Simulation summary

Formula & Symmetry & Case & Method & Result \\
\hline
BaSr$_3$Ni$_4$Si$_4$ & I4mm & - & HSEsol & electronic DOS in a window of about ±0.4 eV centered on the Fermi energy 0.504 states/eV per atom \\
Mg$_2$LaY$_3$ & P4/mmm & - & hybrid DFT (HSE06) & electronic DOS in a window of about ±0.4 eV centered on the Fermi energy 1.014 states/eV per atom; enthalpy of mixing ΔH$_{mix}$ from the P4/mmm end members MgLa$_2$ and MgY$_2$ 5.459 meV atom⁻¹ \\
Hf$_2$Ti$_2$In & Immm & - & TPSS & electronic DOS in a window of about ±0.4 eV centered on the Fermi energy 1.128 states/eV per atom \\
MoPb$_2$ & I4/mcm & - & DFT (r2SCAN) & electronic DOS in a window of about ±0.4 eV centered on the Fermi energy 0.556 states/eV per atom; largest normal-mode wavenumber at the simulation cell's Brillouin-zone center 183.4 1/cm \\
TiNb$_3$Cu$_2$Al$_6$ & R3m & - & DFT (r2SCAN) & electronic DOS in a window of about ±0.4 eV centered on the Fermi energy 0.453 states/eV per atom; largest normal-mode wavenumber at the simulation cell's Brillouin-zone center 544.8 1/cm; enthalpy of mixing ΔH$_{mix}$ from the R$\bar{3}$m end members Nb$_2$CuAl$_3$ and Ti$_2$CuAl$_3$ 7.494 meV atom⁻¹ \\
NbVF6 & I4/mmm & +1.5% biaxial strain in the (001) plane & DFT (PBEsol) & electronic DOS in a window of about ±0.4 eV centered on the Fermi energy 0.508 states/eV per atom; largest normal-mode wavenumber at the simulation cell's Brillouin-zone center 548.0 1/cm; largest single-site spin moment (m$_{max}$) 2.019 μ_B; strain energy per atom 5.469 meV atom⁻¹; mean in-plane normal stress in the tension-positive convention 3.579 GPa \\
Ni$_6$In$_5$Sn & R32 & - & DFT (PBEsol) & electronic DOS in a window of about ±0.4 eV centered on the Fermi energy 0.545 states/eV per atom; largest normal-mode wavenumber at the simulation cell's Brillouin-zone center 233.6 1/cm; enthalpy of mixing ΔH$_{mix}$ from the P63/mmc end members NiSn and NiIn -2.852 meV atom⁻¹ \\
MnGaSn & I4mm & +1% (001) biaxial strain & DFT (r2SCAN) & electronic DOS in a window of about ±0.4 eV centered on the Fermi energy 0.524 states/eV per atom; largest normal-mode wavenumber at the simulation cell's Brillouin-zone center 174.9 1/cm; largest single-site spin moment (m$_{max}$) 3.955 μ_B \\
InAl$_2$N$_2$P & Cm & - & DFT (LDA) & electronic DOS in a window of about ±0.4 eV centered on the Fermi energy 0.073 states/eV per atom \\
Co$_2$CuAl$_3$ & C2/m & - & DFT (r2SCAN) & electronic DOS in a window of about ±0.4 eV centered on the Fermi energy 0.321 states/eV per atom; near-E$_F$ spin polarization -5.90 %; largest single-site spin moment (m$_{max}$) 1.025 μ_B \\
FeCoB & Ima2 & - & HSEsol & electronic DOS in a window of about ±0.4 eV centered on the Fermi energy 0.341 states/eV per atom; near-E$_F$ spin polarization -36.44 %; largest single-site spin moment (m$_{max}$) 3.073 μ_B; enthalpy of mixing ΔH$_{mix}$ from the I4/mcm end members Fe$_2$B and Co$_2$B -39.85 meV atom⁻¹ \\
Ti$_3$Pd & Pm$\bar{3}$n & - & hybrid DFT (HSE06) & electronic DOS in a window of about ±0.4 eV centered on the Fermi energy 0.871 states/eV per atom; largest normal-mode wavenumber at the simulation cell's Brillouin-zone center 285.4 1/cm \\